ωB97M-V/SMD//B3LYP-D4 with no outer waters gives the aqueous conversion of [Y(NH2OH)(H2O)7]³⁺ (square antiprismatic, singlet, ligand bound by 1 O on N, protonated at amine N) to [Y(NH2OH)(H2O)6]³⁺ (capped octahedral, singlet, ligand bound by 1 O on N, protonated at amine N) (balanced by liquid water; ligand, in any protonation state: hydroxylamine) (remark: not checked against measurements) a standard Gibbs energy change at 25 °C of 7.1 kJ/mol.
r2SCAN with half a core hole gives an O atom (neighbours In at 2.06 Å (which has 5 O), In at 2.06 Å (5 O), In at 2.11 Å (5 O)) in amorphous In-Ga-Zn oxide (In:Ga:Zn = 1:2:1) (defect-free, quenched sample 1, 1 eV broadening, energy scale calibrated to ZnO's measured peak) (remark: not checked against measurements; a learned potential made the glass) a peak cross-section of the O K-edge absorption (1st of 4 peaks) of 1.19 Mb, a peak cross-section of the O K-edge absorption (2nd of 4 peaks) of 0.72 Mb, a peak cross-section of the O K-edge absorption (3rd of 4 peaks) of 0.68 Mb and a peak cross-section of the O K-edge absorption (4th of 4 peaks) of 0.73 Mb.
ωB97M-V//ωB97X-D3(BJ) predicts that the gas-phase dissociation nPr⁻ → C2H5 + CH2⁻ (parent molecule: propyl radical) (remark: not checked against measurements; the ion is at best metastable) has a dissociation energy at 0 K of 3.47 eV.
r2SCAN gives a H<sub>i</sub>-Ti<sub>Hf</sub> pair in monoclinic HfO<sub>2</sub> (charge +1, C1 symmetry, atom: the defect's H, with 1 O, 1 Ti and 1 Hf as neighbours) a distance H···O (to the nearest acceptor that the O-H faces) of 2.09 Å, a distance O···O (to the nearest acceptor that the O-H faces) of 2.78 Å and an angle O-H···O (to the nearest acceptor that the O-H faces) of 127 degrees.
ωB97X-D3(BJ) predicts that a ligand-transfer intermediate in the gas-phase reaction MoOCl<sub>4</sub> + Al(C<sub>2</sub>H<sub>5</sub>)<sub>3</sub> → MoO(C<sub>2</sub>H<sub>5</sub>)Cl<sub>3</sub> + Al(C<sub>2</sub>H<sub>5</sub>)<sub>2</sub>Cl (singlet state, off-pathway, with both old and new bonds present) has an entropy at 298 K and 1 bar relative to the separated reactants of -192.3 J/(mol K), a Mo-H distance (additional bond between the two reactants) of 2.27 Å, a Mo-H Mayer bond order (additional bond between the two reactants) of 0.13 and a total Hirshfeld charge on the first reactant's atoms of 0.19 e.
PBE0-D3(BJ)//ωB97X-D3(BJ) predicts that the silylation channel of the gas-phase InCl<sub>3</sub> + Si<sub>2</sub>H<sub>6</sub> reaction leading to In(SiH<sub>3</sub>)Cl<sub>2</sub> + SiH<sub>3</sub>Cl (remark: not checked against measurements) has a reaction enthalpy at 298 K of -32.9 kJ/mol.
r2SCAN-D4//ωB97X-D3(BJ) gives the gas-phase dissociation ZnEt(vinyl) → ZnEt + C2H3 (remark: not checked against measurements) a bond dissociation energy at 0 K of 3.16 eV.
rev-vdW-DF2//r2SCAN+rVV10 gives acetic acid adsorbed on amorphous SiO2 with 2.1 OSiMe3 and 2.1 OH per nm² (molecular adsorbate, areal density 0.69 nm⁻²) (remark: not checked against measurements; one small patch, and a learned potential made the glass; the surface is metastable, as it has a lower form; at best metastable, as a reacted form is lower in r2SCAN+rVV10) an adsorption energy (negative if bound) of -0.68 eV.